Compound	Case	Theory	Remark	Result
the reaction HF* → F* + H* on Ru(0001) precovered with 9.8 F per nm²	1.02 nm² cell	harmonic transition-state theory on optB88-vdW//rev-vdW-DF2	the same calculation in rev-vdW-DF2 missed its lab check on clean surfaces' barriers; an adsorbed state may be short-lived; the barrier may be too high, as the path starts above the reactants' lowest state; the layer rearranges into a higher form than its reference, and a lower one may exist	log10 of the forward rate coefficient in s⁻¹ at 200 °C -2.6; log10 of the forward rate coefficient in s⁻¹ at 300 °C 0.2; log10 of the forward rate coefficient in s⁻¹ at 400 °C 2.2
the reaction cyclo[CH2CH2CH2CH2CH]* → cyclo[CH2CH2CH2CHCH]* + H* on Mo(110)	-	harmonic transition-state theory on RPBE//rev-vdW-DF2	-	log10 of the forward rate coefficient in s⁻¹ at 200 °C 10.9; log10 of the forward rate coefficient in s⁻¹ at 300 °C 11.2; log10 of the forward rate coefficient in s⁻¹ at 400 °C 11.5; log10(k_rev/s⁻¹) at 300 °C, per site at unit coverages 5.6